O vacancy whose neighbors include 2 N in place of 2 O, near the interface of a-HfO2 on a-In2O3, 0.0 angstroms inside the HfO2 (amorphous) from interface 1 | r2SCAN meta-GGA (remark: one site in one model; the defect moves or rebonds away from this site; includes a wider rearrangement of the stack; an unsure charge correction; the same calculation in HSE06 missed its lab check) | (+4/+3) charge transition level above the a-In2O3 VBM 0.77 eV